Calculated properties

* BaSiO3 (P212121), +2.4% biaxial strain in the (001) plane: PBEsol theoretical smallest direct gap 4.698 eV